## Mg16AuZr7O32 [P-1]
HSE06 results
calculated band gap: 2.15 eV

## chalcopyrite MgSnP2
HSE06 results
calculated band gap: 2.13 eV

## Y2FeTiO6 [P21/c]
HSE06 results
calculated band gap: 2.46 eV

## manganese mononitride [P63/mmc]
r²SCAN results
calculated band gap: 0.00 eV